Calculated properties

ωB97M-V//ωB97X-D3(BJ) run on dissociation of InCl(AsH3)⁻ into In(AsH3) and Cl⁻ in the gas phase (remark: not checked against measurements) finished: dissociation energy at 0 K = 1.41 eV
B3LYP-D4/C-PCM with 12 explicit outer waters run on [Si(C6H4NO2)(OH)4]− in water, octahedral, singlet, ligand bound by 1 carboxyl O and 1 ring N; ligand, in any protonation state: picolinate finished: mean bond length from Si to the ligand's carboxyl O = 1.883 Å, mean bond length from Si to the ligand's ring N = 2.045 Å, mean bond length from Si to hydroxide = 1.744 Å, number of hydrogen bonds donated to the outer waters = 3, number of hydrogen bonds accepted from the outer waters = 7
DFT (LDA) run on layered hexagonal (held flat) Zn0.67Mg0.33O with uncompensated vacancies on 2.08% of the O sites, fully relaxed, single Zn32Mg16O47 SQS (remark: not checked against measurements) finished: lattice constant a = 3.396 Å, lattice constant c = 4.299 Å
rev-vdW-DF2 run on reaction SiH3I* → SiH3* + I* on Si-terminated ZrSi2(021) (axes c < a < b) (remark: this method missed its lab check) finished: activation barrier from the adsorbed reactant = 0.01 eV, energy of the transition state relative to the gas-phase reactant = -0.57 eV
optB88-vdW//rev-vdW-DF2 run on the reaction Ti(CH3)F3* → TiF3* + CH3* on Al-terminated γ-TiAl(110) (remark: this method puts whole depositions too far uphill) finished: reaction energy (each species adsorbed separately) = 0.65 eV
scalar-relativistic ωB97M-V run on Se–Pb pair (neutral atoms, isolated), head-on impact, CM-frame energies, lowest electronic state obtained (remark: not checked against measurements) finished: distance of closest approach (at 300 eV) = 0.953 Å, distance of closest approach (at 1000 eV) = 0.707 Å, distance of closest approach (at 3000 eV) = 0.516 Å
rev-vdW-DF2 run on B in place of one Ti atom 4.5 Å below the Ti(0001) surface (remark: magnetic, but relaxed without spin) finished: height of B above the clean surface's top atoms = -4.57 Å, displacement of B from the lattice site = 0.05 Å, distance from B to the nearest Ti = 2.63 Å, Bader charge of B = -1.60 e, largest displacement of a host atom = 0.38 Å
DFT (r2SCAN) run on amorphous multicomponent oxide with In, Ga and Zn cations in a mole ratio of 4:2:3, In atom (bonded to 6 O; 3.61 Å from the defect) at interstitial H (charge +1; as a hydroxyl; nearest metals Ga at 2.3 Å, Zn at 2.4 Å, Ga at 2.8 Å, In at 3.1 Å and Zn at 3.2 Å) (remark: not checked against measurements; a learned potential made the glass; without the cell's charged background, about 0.2 eV higher per unit of positive charge; with the core hole its sign may differ) finished: initial-state In 1s binding-energy shift (relative to its element's mean in the defect-free film) = -0.17 eV, initial-state In 1s binding-energy shift (relative to the same atom without the defect) = 0.06 eV
PBE0-D3(BJ)//ωB97X-D3(BJ) run on gas-phase DEA reaction CH2Br2 + e⁻ → CHBr2⁻ + H (remark: not checked against measurements) finished: thermochemical threshold energy at 0 K = 2.42 eV
transition-state theory on r2SCAN+rVV10 run on clean (110) surface of tungsten, reaction HfCp(NMe2)3 → Hf(C5H5)(NMe2)2* + NMe2* (HfCp(NMe2)3 = (cyclopentadienyl)tris(dimethylamido)hafnium) at a full inhibitor layer of hexanethiol (bound by HexSH → C6H13S* + ½ H2; 6.1 per nm²), less one molecule per cell,, A = 1.48 nm², P = 10 Pa (remark: not checked against measurements; from a constrained structure, not a true saddle; the inhibitors move aside, over an unknown barrier; the reference layer relaxed to a lower form; with estimated vibrations) finished: log10 of the prefactor of the reaction from the adsorbed state in s⁻¹ (250 °C) = 8.2, log10 of the rate constant of the reaction from the adsorbed state in s⁻¹ (250 °C) = -75.6
DFT (r2SCAN) run on fluorite cerium(IV) oxide, zinc interstitial (remark: a lower state may be missing) finished: unpaired electrons (charge +2) = 0.0, unpaired electrons (charge +1) = 1
rev-vdW-DF2 run on CHOH* on mixed Ru/Si-terminated RuSi(110) (CsCl structure) (remark: this method missed its lab check) finished: formation energy (against CH4(g), H2O(g) and H2(g)) = 1.64 eV
PBE0-D3(BJ)//ωB97X-D3(BJ) run on the gas-phase ion-pair formation e⁻ + BBr3(thf) → BBr3⁻ + THF⁺ + e⁻, thf: tetrahydrofuran (remark: not checked against measurements) finished: thermochemical threshold energy at 0 K = 8.88 eV
r2SCAN+rVV10 run on Zr-doped wurtzite AlN with Zr on 6.25% of cation sites and charge-compensating vacancies on 2.08% of cation sites, 0 GPa, one Al44Zr3N48 quasirandom supercell, spatially uniform +P to −P switching through P6_3/mmc (remark: this method missed its lab check; real films switch at far lower fields) finished: intrinsic coercive field from the path's steepest slope (forward) = 23.7 MV/cm, intrinsic coercive field from the path's steepest slope (backward) = 23.8 MV/cm
LAK on r2SCAN geometries run on amorphous-phase InGaZnO4, O atom (neighbours Ga at 1.85 Å (which has 4 O), Zn at 1.89 Å (3 O), Zn at 1.97 Å (4 O); 2.65 Å from the defect) at interstitial H (charge 0; as H on metal; nearest metals Zn at 1.7 Å, Zn at 1.7 Å, Ga at 3.1 Å, Ga at 3.2 Å and Zn at 3.4 Å) (remark: a learned potential made the glass; the structure isn't a minimum in HSE06; this form is never the stable one in HSE06) finished: net s spin on the atom (in its PAW sphere) = 0.002 electrons, net p spin on the atom (in its PAW sphere) = 0.077 electrons
DFT (PBEsol) run on α-MoSi2 (I4/mmm), Si on Mo's site (remark: not checked against measurements) finished: change in formation energy at a hydrostatic volume change of -1.5% = 72 meV, change in formation energy at a hydrostatic volume change of +1.5% = -84 meV, change in formation energy at +2% biaxial strain in the (001) plane = -464 meV, change in formation energy at -1% strain under uniaxial stress along [100] = 43 meV, change in formation energy at +1% strain under uniaxial stress along [100] = -84 meV
r2SCAN with semicore states run on amorphous InGaO_x (In/Ga = 3/1), In atom (bonded to 5 O at 2.05 to 2.24 Å), defect-free, melt-quenched sample 2 (remark: such values missed their lab check, which had only other elements; a learned potential made the glass) finished: quadrupole coupling C_Q of ¹¹⁵In = -229 MHz
transition-state theory on PBE0-D3(BJ) run on the gas-phase reaction SiPh(OMe)3 + NH3 → Si(NH2)(OMe)3 + C6H6 (remark: not checked against measurements; the barrier from the reactants' complex may be much higher) finished: log10 of the rate per molecule in s⁻¹ under 100 Pa of the co-reactant (200 °C) = -17.9, log10 of the rate per molecule in s⁻¹ under 100 Pa of the co-reactant (300 °C) = -14.4, log10 of the rate per molecule in s⁻¹ under 100 Pa of the co-reactant (400 °C) = -11.9
ωB97M(2) with measured sublimation enthalpies run on deposition of solid Mo from MoCl5 vapor and 5/4 equiv of gaseous Si2H6 with 5/2 SiCl2 and 15/4 H2 as gaseous byproducts (remark: the same calculation in ωB97M-V missed its lab check) finished: reaction enthalpy at 298 K = -0.99 eV
r2SCAN+rVV10 run on an antiparallel bilayer of PtSe2 midway between AbC AcB and AbC BaC stacking, sites lettered from the bottom, anions in capitals, in an applied vertical field D/ε0, positive upward, atoms held fixed (remark: not checked against measurements) finished: energy relative to AbC AcB stacking at 2 V/nm = 26.05 meV per unit cell
ωB97X-D3(BJ) run on the gas-phase silylation SiH2I2 + SiH4 → SiH3SiH2I + HI finished: reaction entropy at 298 K and 1 bar = 15.9 J/(mol K), zero-point contribution to the reaction enthalpy = -5.3 kJ/mol
PBEsol on HSE06 geometries run on beta-Si3N4 (P63/m), P on Si's site next to a vacancy of N, charge -3, spin 1/2, on the N site with 3 Si at a mean 1.74 Å, about Cs symmetry, nucleus: Si with 4 N at 1.72 to 1.74 Å, 4.52 Å from the atom with the most spin, mean of 2 alike (remark: its atoms moved far from the named sites; the isotropic part lacks core polarization) finished: isotropic ²⁹Si hyperfine coupling a = -19.3 MHz, axial ²⁹Si hyperfine coupling b (A∥ = a + 2b) = -1.16 MHz
HSE06 on r2SCAN+rVV10 geometries run on Ti-doped polar orthorhombic Hf0.5Zr0.5O2 (Pca2₁) with Ti on 6.25% of cation sites, (111)-oriented film at -2% epitaxial strain, biaxial, one Hf15Zr15Ti2O64 special quasirandom structure, uniform switching through the t-phase (remark: not checked against measurements) finished: switching barrier = 36.9 meV per formula unit
PBE0-D3(BJ)//ωB97X-D3(BJ) run on gaseous AlEtCl, name: chloro(ethyl)aluminium (remark: not checked against measurements) finished: vertical ionization energy = 7.68 eV, vertical electron affinity = 1.01 eV, adiabatic electron affinity = 1.43 eV, anion vertical detachment energy = 1.75 eV
rev-vdW-DF2 run on the reaction Me-amd* + CH3OH* → HMe-amd* + CH3O* on Rh(111), HMe-amd: N,N'-dimethylacetamidine, Me-amd: N,N'-dimethylacetamidinate (remark: not checked against measurements) finished: reaction energy (each species adsorbed separately) = -0.15 eV
r2SCAN+rVV10 run on Sn(NMe2)4 adsorbed on fluorinated monoclinic HfO2(001), with 7.6 bridging F per nm², adsorbed as the whole molecule, 0.95 per square nanometre (remark: one of several forms of this termination; the surface is metastable, as it has a lower form) finished: net Bader charge on the adsorbate = 0.20 e, vacuum level shift on adsorption = -0.91 eV
LAK on r2SCAN geometries run on amorphous In-Ga-Zn oxide (In:Ga:Zn = 4:1:1), Ga atom (bonded to 5 O at 1.83 to 2.13 Å), defect-free, quenched sample 2 (remark: such values missed their lab check; a learned potential made the glass) finished: quadrupole coupling C_Q of ⁷¹Ga = -25.3 MHz
DFT (r2SCAN) run on C substituting for Si at the Σ3 (112)[1-10] symmetric tilt grain boundary in fluorite CoSi2, areal solute density 0.96 atoms/nm² finished: shortest C-Co distance = 1.88 Å, shortest C-Si distance = 2.27 Å, Bader charge of the C solute = -0.96 e, expansion normal to the boundary, relative to the clean one = -0.05 Å
HSE06 (partly with r2SCAN force constants) + T-matrix and Boltzmann transport run on zinc-blende aluminium arsenide (#216), copper interstitial, charge +1, defect conc. 1E20 cm-3, w/o free-carrier scattering (remark: the same calculation in r2SCAN missed its lab check on dopants that give free carriers; the defect's scattering is probably a little low) finished: lattice thermal conductivity at 300 K (free paths limited by boundaries to 20 nm) = 6.74 W/(m K), lattice thermal conductivity at 300 K (free paths limited by boundaries to 100 nm) = 13.3 W/(m K), lattice thermal conductivity at 300 K (free paths limited by boundaries to 1000 nm) = 22.5 W/(m K)
r2SCAN on r2SCAN+rVV10 geometries run on amorphous SiO2 with 4.1 OH per nm², C atom (bonded to 3 H and C; C-C 1.52 Å; one of 2 alike) of intact adsorbed Hf(NEtMe)4, coverage 0.69 per nm² (remark: one small patch, and a learned potential made the glass; the surface is metastable, as it has a lower form; at best metastable, as a reacted form is lower) finished: Bader charge of C (ground state) = 0.03 e, Bader charge of C (with the core hole, counting its charge) = -1.11 e, adsorbate's gain of Bader electrons with the core hole (which overstates the charge transfer) = 0.04
r2SCAN ΔSCF on HSE06 geometries run on SiO2 on 4H-SiC(0001) and (000-1) (model 4), C atom (bonded to 3 Si at 1.78 to 1.79 Å; 2.1 Å from the defect's centre; 6.0 Å into the 4H-SiC from the interface at the C face (000-1) of 4H-SiC) at a Si vacancy (charge -3; spin moment 1 μB; 3.9 Å into the 4H-SiC from the interface at the C face (000-1) of 4H-SiC) in a stack (remark: atoms' shifts narrowly missed their lab check; one small model of the interface; the mean of any spin-split line) finished: core-level C 1s binding-energy shift (relative to the mean line inside the 4H-SiC without the defect) = -2.93 eV
rev-vdW-DF2 run on hexafluoroacetylacetone (enol) adsorbed on bare Ni(111), coverage 1.20 per nm², intact (remark: the same calculation in r2SCAN+rVV10 missed its lab check) finished: adsorption energy (negative if bound) = -1.38 eV